Crystal	Space group	Method	Formation energy [eV/atom]	experiment
Gd3FeO6	Cmc2_1, No. 36	r2SCAN+U	-3.3	-
In2SnSe	I-42d, No. 122	HSE06+D3	-0.2	-
ThTaC2	Pnma	r2SCAN	-0.6	-
CaMnSnO4	Pmc21	r2SCAN+U	-2.4	-
beta-KrF2	P42/mnm	r2SCAN+D4	-0.1	KrF2 (solid): formation enthalpy = 18.8 kJ/mol (298 K)
Pr2Ir3Al9	Cmcm, No. 63	r2SCAN	-0.9	-
BaMg2O3	P-3m1, No. 164	r2SCAN	-2.6	-
Au3AsTe4	Pmn21	r2SCAN+rVV10	0.1	-
LaIn5	Immm, No. 71	r2SCAN	-0.4	-
gillespite-type CaCrSi4O10	-	r2SCAN+U	-3.0	-
Cu2ZnSnSe2S2	Fmm2, No. 42	r2SCAN	-0.5	-
NbMoSe4	Cm, No. 8	optB86b-vdW	-0.8	-
SmAsTe	Pnma, No. 62	r2SCAN+rVV10	-1.4	-
KSb3O4Cl2	Amm2	r2SCAN+rVV10	-1.6	-
Nb5W	Cmmm	r2SCAN	0.0	-
Y2HfO5	Cmcm	HSE06+D3	-3.7	-